First-principles data

Task: estimate the DD-PBE0 result for missing oxygen atom in a low-density amorphous InGaZnO$_4$ network of 5.24 g/cm³ (mean over samples) (remark: a learned potential made the glass; not checked against measurements).
Answer: transition level below conduction band (+2/0, between each charge's most stable site) 0.49 eV